DFT results

- AgZnVO4 in I-4, #82, (100) plane strained biaxially by +0.8%: SevenNet-0 (machine-learned potential) (remark: without LO-TO splitting) ω_max(Γ) 799 1/cm
- AuPbAsO4 in P-1: DFT-HSE06 computed smallest direct gap 3.289 eV
- V2CSn MAX phase in P63/mmc: DFT-PBEsol stiffness matrix element C33 275.7 GPa, stiffness matrix element C44 99.82 GPa, Poisson's ratio (Voigt–Reuss–Hill average) 0.268, speed of sound (longitudinal, polycrystalline) 5.982 km s⁻¹, transverse acoustic velocity v_T in polycrystalline form 3.369 km s⁻¹, Debye temperature from elastic constants 473.1 K
- AlB4N5 in I-4m2, #119, (001) plane strained biaxially by -0.75%: DFT-r2SCAN lattice parameter a 2.625 Å, lattice parameter c 19.22 Å, density 3.519 g cm⁻³, mean distance to the closest neighbouring atom 1.606 Å, shortest Al–X distance (X in the first shell) 1.806 Å, longest Al–X distance (X = first-shell neighbor) 1.806 Å